Simulation summary

Q: What does r²SCAN+U give for Co4B6O13 (space group I-43m, no. 217)?
A: The modulus of rigidity (G) is 94 GPa and the modulus of elasticity is 243 GPa.

Task: estimate the r²SCAN+rVV10 result for ordered Mg0.5Zn0.5Sn0.5Si0.5As2 (space group I-4, no. 82).
Answer: modulus of rigidity (G) 32 GPa and modulus of elasticity 83 GPa

Q: What does r2SCAN give for NaCo2S4 (space group P2/m, no. 10)?
A: The modulus of rigidity (G) is 20 GPa and the modulus of elasticity is 54 GPa.

Task: estimate the r2SCAN result for CaYH4 (space group P4/mmm, no. 123).
Answer: modulus of rigidity (G) 46 GPa and modulus of elasticity 111 GPa

Task: estimate the r2SCAN result for V2PdAu2 (space group Immm, no. 71).
Answer: modulus of rigidity (G) 57 GPa and modulus of elasticity 151 GPa

Task: estimate the r2SCAN result for Cr4MnAl2 (space group I4/mmm, no. 139).
Answer: modulus of rigidity (G) 106 GPa and modulus of elasticity 239 GPa

Q: What does r2SCAN give for NaHgP (space group P63/mmc)?
A: The modulus of rigidity (G) is 18 GPa and the modulus of elasticity is 47 GPa.

Q: What does r²SCAN+rVV10 give for CsBi5Fe6O17 (space group C2)?
A: The modulus of rigidity (G) is 22 GPa and the modulus of elasticity is 56 GPa.

Task: estimate the PBEsol result for FeRhIn6 (space group Pmn21, no. 31).
Answer: modulus of rigidity (G) 50 GPa and modulus of elasticity 126 GPa

Task: estimate the r²SCAN+rVV10 result for Rh3PtIn2Sb2 (space group Pm).
Answer: modulus of rigidity (G) 41 GPa and modulus of elasticity 111 GPa

Task: estimate the r2SCAN result for K2LiRhH6 (space group Fm-3m).
Answer: modulus of rigidity (G) 19 GPa and modulus of elasticity 47 GPa

Q: What does r²SCAN+rVV10 give for ordered Hg0.5Cd0.5Ge0.5Si0.5P2 (space group I-4, no. 82)?
A: The modulus of rigidity (G) is 41 GPa and the modulus of elasticity is 106 GPa.

Task: estimate the r2SCAN result for Mn2AlGe (space group I4/mmm).
Answer: modulus of rigidity (G) 70 GPa and modulus of elasticity 171 GPa

Task: estimate the r2SCAN result for ordered Hf0.5Zr0.5O (space group P-6, no. 174).
Answer: modulus of rigidity (G) 132 GPa and modulus of elasticity 329 GPa

Q: What does r2SCAN give for MnIr2B (space group R3m, no. 160)?
A: The modulus of rigidity (G) is 127 GPa and the modulus of elasticity is 324 GPa.

Task: estimate the r2SCAN result for Mn2Rh3O7(OH) (space group P21/m).
Answer: modulus of rigidity (G) 71 GPa and modulus of elasticity 191 GPa